First-principles data

Formula & Functional & Remark & Base-10 logarithm of an upper limit to the limiting high-pressure rate constant k$_∞$ in cm³ molecule⁻¹ s⁻¹ at 100 °C & Base-10 logarithm of an upper limit to the limiting high-pressure rate constant k$_∞$ in cm³ molecule⁻¹ s⁻¹ at 200 °C & Base-10 logarithm of an upper limit to the limiting high-pressure rate constant k$_∞$ in cm³ molecule⁻¹ s⁻¹ at 300 °C & Base-10 logarithm of an upper limit to the limiting high-pressure rate constant k$_∞$ in cm³ molecule⁻¹ s⁻¹ at 400 °C \\
\hline
gas-phase ligand exchange between HfH(CH$_3$O)$_3$ and BH$_3$ to form HfH$_2$(CH$_3$O)$_2$ and BH$_2$OCH$_3$ & collision-limit rate theory on PBE0-D3(BJ)//ωB97X-D3(BJ) & not checked against measurements; no saddle was found, and the real rate may be far lower; the pair may be trapped as a complex & -11.6 & -10.7 & -10.1 & -9.7 \\